Calculations on Sr2Bi2Te5 (P-3m1, #164) with r2SCAN+rVV10 yield a mass density of 6.30 g/cm^3, a decomposition energy (negative if stable) of 37 meV/atom and an atomization energy per atom of 3.39 eV atom⁻¹.

Calculations on tetragonal PbVO3 with r2SCAN yield a mass density of 7.44 g/cm^3, a decomposition energy (negative if stable) of 25 meV/atom and an atomization energy per atom of 5.33 eV atom⁻¹.

With PBEsol, we obtain for Sc4Ga2O (I4/mmm) a mass density of 4.42 g/cm^3, a decomposition energy (negative if stable) of 59 meV/atom and a density of states at the Fermi level of 0.43 per eV per atom.

With r2SCAN, we obtain for Ti4BN3 (Cmcm, #63) a mass density of 5.20 g/cm^3, a decomposition energy (negative if stable) of 43 meV/atom, an atomization energy per atom of 6.59 eV atom⁻¹ and a density of states at the Fermi level of 0.44 per eV per atom.

Calculations on Na8Sn (I4/mmm, #139) with r2SCAN yield a mass density of 1.69 g/cm^3, a decomposition energy (negative if stable) of 47 meV/atom, an atomization energy per atom of 1.38 eV atom⁻¹ and a density of states at the Fermi level of 0.39 per eV per atom.

With r2SCAN, we obtain for KZnSb (P63/mmc, #194) a mass density of 4.02 g/cm^3, a decomposition energy (negative if stable) of -107 meV/atom and an atomization energy per atom of 2.15 eV atom⁻¹.

Calculations on B2 RuAl (Pm-3m, #221) with r2SCAN yield a mass density of 8.02 g/cm^3, a decomposition energy (negative if stable) of -74 meV/atom, an atomization energy per atom of 5.66 eV atom⁻¹ and a density of states at the Fermi level of 0.77 per eV per atom. When RuAl (Pm-3m) is measured, the density is 7.87 g/cm³ (CsCl type (B2), theoretical density).

Calculations on cubic LaCuO3 with r2SCAN+U yield a mass density of 7.32 g/cm^3 and a decomposition energy (negative if stable) of 37 meV/atom.

Calculations on Sc3SiS2 (Immm, #71) with PBEsol yield a mass density of 3.50 g/cm^3, a decomposition energy (negative if stable) of 46 meV/atom and a density of states at the Fermi level of 0.31 per eV per atom.

With optB86b-vdW, we obtain for ZnP2 (P63/mmc, #194) a mass density of 4.41 g/cm^3, a decomposition energy (negative if stable) of 333 meV/atom and a density of states at the Fermi level of 0.37 per eV per atom. Experiment gives ZnP2 (phase not stated) a density of 3.51 g/cm³.

With r2SCAN+U, we obtain for clinopyroxene NaCrGe2O6 a mass density of 4.59 g/cm^3 and a decomposition energy (negative if stable) of -6 meV/atom.

With r2SCAN, we obtain for AgAsSe (Pnma, #62) a mass density of 5.66 g/cm^3, a decomposition energy (negative if stable) of 29 meV/atom, an atomization energy per atom of 2.84 eV atom⁻¹ and a density of states at the Fermi level of 0.08 per eV per atom.

Calculations on PtSeO4 (P42/m, #84) with r2SCAN yield a mass density of 6.30 g/cm^3, a decomposition energy (negative if stable) of 209 meV/atom and an atomization energy per atom of 3.75 eV atom⁻¹.

Calculations on ScAlO3 (R3c) with r2SCAN yield a mass density of 4.09 g/cm^3, a decomposition energy (negative if stable) of 55 meV/atom and an atomization energy per atom of 6.75 eV atom⁻¹. Measurements on ScAlO3 (perovskite, Pnma) find a density of 4.28 g/cm³.

Calculations on La2N (R-3m, #166) with r2SCAN yield a mass density of 6.07 g/cm^3, a decomposition energy (negative if stable) of 25 meV/atom, an atomization energy per atom of 5.23 eV atom⁻¹ and a density of states at the Fermi level of 0.48 per eV per atom.

Calculations on Ti5GeSi2 (I4/mcm, #140) with r2SCAN yield a mass density of 4.91 g/cm^3, a decomposition energy (negative if stable) of 31 meV/atom, an atomization energy per atom of 5.33 eV atom⁻¹ and a density of states at the Fermi level of 0.67 per eV per atom.

With r2SCAN+rVV10, we obtain for BiTe (P-3m1) a mass density of 8.00 g/cm^3, a decomposition energy (negative if stable) of 3 meV/atom, an atomization energy per atom of 2.75 eV atom⁻¹ and a density of states at the Fermi level of 0.02 per eV per atom. When BiTe (P-3m1) is measured, the density is 8.23 g/cm³ (tsumoite, calculated from X-ray cell).

With PBEsol, we obtain for Tc2Al (I4/mmm, #139) a mass density of 8.96 g/cm^3, a decomposition energy (negative if stable) of -99 meV/atom and a density of states at the Fermi level of 0.57 per eV per atom. Experiment gives it a density of 8.895 g/cm³ (X-ray).

Calculations on wurtzite LaN with r2SCAN yield a mass density of 5.79 g/cm^3, a decomposition energy (negative if stable) of 26 meV/atom and an atomization energy per atom of 5.86 eV atom⁻¹. When LaN (Fm-3m) is measured, the cohesive energy is 1205 kJ/mol (heats of formation). When LaN (cubic, Fm-3m) is measured, the density is 6.73 g/cm³ (298 K).

Calculations on CuMg2GaTe4 (I-42m, #121) with r2SCAN+rVV10 yield a mass density of 4.78 g/cm^3, a decomposition energy (negative if stable) of 41 meV/atom and an atomization energy per atom of 3.24 eV atom⁻¹.

With r2SCAN+rVV10, we obtain for CoTaTe5 (Cmcm, #63) a mass density of 8.01 g/cm^3, a decomposition energy (negative if stable) of 25 meV/atom, an atomization energy per atom of 3.95 eV atom⁻¹ and a density of states at the Fermi level of 0.40 per eV per atom.

With r2SCAN, we obtain for LiSrVF6 (P-31c, #163) a mass density of 3.53 g/cm^3, a decomposition energy (negative if stable) of 10 meV/atom and an atomization energy per atom of 5.07 eV atom⁻¹.

With r2SCAN, we obtain for K2Ta15O32 (R-3, #148) a mass density of 8.72 g/cm^3, a decomposition energy (negative if stable) of -3 meV/atom, an atomization energy per atom of 7.25 eV atom⁻¹ and a density of states at the Fermi level of 0.18 per eV per atom.

With r2SCAN, we obtain for wurtzite LiBr (P63mc) a mass density of 2.88 g/cm^3, a decomposition energy (negative if stable) of -922 meV/atom and an atomization energy per atom of 3.20 eV atom⁻¹. In the lab, LiBr (Fm-3m) shows a cohesive energy of 622.48 kJ/mol (298.15 K, atomisation enthalpy at 298 K). In the lab, LiBr (rock-salt, Fm-3m) shows a density of 3.46 g/cm³.

Calculations on Sc3VC4 (Immm) with r2SCAN yield a mass density of 4.17 g/cm^3, a decomposition energy (negative if stable) of 54 meV/atom, an atomization energy per atom of 6.46 eV atom⁻¹ and a density of states at the Fermi level of 0.33 per eV per atom.

With vdW-DF3-opt2, we obtain for Mg8Pb (I4/mmm) a mass density of 3.18 g/cm^3, a decomposition energy (negative if stable) of 6 meV/atom and a density of states at the Fermi level of 0.41 per eV per atom.

Calculations on BaSb2O(BO3)2 (P21/m) (no spin) with r2SCAN yield a mass density of 4.10 g/cm^3 and an atomization energy per atom of 5.52 eV atom⁻¹.

With r2SCAN, we obtain for SrAg2Au4 (I4/mmm, #139) a mass density of 12.74 g/cm^3, a decomposition energy (negative if stable) of 4 meV/atom, an atomization energy per atom of 3.42 eV atom⁻¹ and a density of states at the Fermi level of 0.33 per eV per atom.

Calculations on LiNi3AlO5 (C2/m) with r2SCAN+U yield a mass density of 5.54 g/cm^3 and a decomposition energy (negative if stable) of 25 meV/atom.

Calculations on SrErAl3SiO3N4 (P63mc) with r2SCANh yield a mass density of 4.92 g/cm^3 and a decomposition energy (negative if stable) of 47 meV/atom.

With vdW-DF-cx, we obtain for CuRuO4 (Cmmm, #65) a mass density of 6.26 g/cm^3, a decomposition energy (negative if stable) of 23 meV/atom and a density of states at the Fermi level of 0.36 per eV per atom.

Calculations on CaMoN3 (C2/m) with r2SCAN yield a mass density of 4.24 g/cm^3, a decomposition energy (negative if stable) of 117 meV/atom and an atomization energy per atom of 5.17 eV atom⁻¹.